Computed values

monoclinic hafnium dioxide in P2$_{1}$/c, Ta dopant on a Hf site, net magnetization 1 μB (q = 0), 2 μB (q = -1)
functional: HISS
remark: such values missed their lab check
relaxation energy (charge 0, from the geometry of charge -1): 0.94 eV
Huang Rhys factor (charge 0, from the geometry of charge -1): 17
effective phonon energy (charge 0, along the 0/-1 configuration coordinate): 50 meV
relaxation energy (charge -1, from the geometry of charge 0): 0.88 eV
Huang Rhys factor (charge -1, from the geometry of charge 0): 16
effective phonon energy (charge -1, along the 0/-1 configuration coordinate): 48 meV